Calculations on tetragonal CaHgGe (space group P4/nmm, #129) with LAK yield a DOS within ~0.4 eV of EF of 0.244 states/eV per atom.

Calculations on the (100) surface of Fe2Ir (space group C2/m) (4.2 Å film) with HISS (remark: doubtful) yield a vacuum work function of 4.22 eV.